Computed values

When Fe2NiRh (space group I4/mmm) is calculated with r²SCAN, the site moments (Fe) is 3.24 μB, the site moments (Ni) is 0.86 μB and the site moments (Rh) is 0.85 μB. We ran r²SCAN+U on Cs$_2$TlCeF$_6$ (space group Fm$\bar{3}$m) and found that its site moments (Ce) is 0.93 μB. We ran r²SCAN on Sc4Co3Pd (space group P4/mmm) and found that its site moments (Sc) is -0.29 μB and its site moments (Pd) is 0.10 μB. When Ba$_2$Rh$_3$IrO$_{12}$ (space group R3m) is calculated with r²SCAN, the site moments (Rh) is 0.70 μB and the site moments (Ir) is -0.40 μB.